r²SCAN gives Li2Zn3P2H2 [P212121, #19] a magnetic moment of 0.00 μB/atom.
r²SCAN gives Er2MnAl3 [R-3m, #166] (remark: 4f moments left out) a magnetic moment of 0.58 μB/atom.
r²SCAN gives TiSn2 [I4/mmm, #139] a magnetic moment of 0.00 μB/atom.
r²SCAN+rVV10 gives InAsSe3 [P63mc, #186] a magnetic moment of 0.00 μB/atom.
r²SCAN predicts that Sr3ZrSe5 [Pmma, #51] has a magnetic moment of 0.00 μB/atom.
r²SCAN predicts that Hf5Ti2B2 [I4/mmm, #139] has a magnetic moment of 0.00 μB/atom.
r²SCAN gives Mn2PtN [I-4m2, #119] a magnetic moment of 0.00 μB/atom.
r²SCAN+U+rVV10 predicts that BiNi3O6 [C2, #5] has a magnetic moment of 0.10 μB/atom.
r²SCAN+U gives BaNi2Cl6 [P-1] (remark: the magnetic order is undecided) a magnetic moment of 0.44 μB/atom.
r²SCAN predicts that SrNbVO6 [P21212, #18] has a magnetic moment of 0.00 μB/atom.
r²SCAN predicts that Sn2B2O7 [C2/m] has a magnetic moment of 0.00 μB/atom.
r²SCAN+U gives PbFe6O10 [F23] a magnetic moment of 0.00 μB/atom.
r²SCAN+rVV10 predicts that Ga2Sn2O5 [P21] has a magnetic moment of 0.00 μB/atom.
r²SCAN+U gives Bi2FeO5 [P21] a magnetic moment of 0.00 μB/atom.
r²SCAN+U gives AgCo2O4 [C2/m, #12] a magnetic moment of 0.00 μB/atom.
r²SCAN predicts that HfZr3W2Re6 [Cm, #8] has a magnetic moment of 0.00 μB/atom.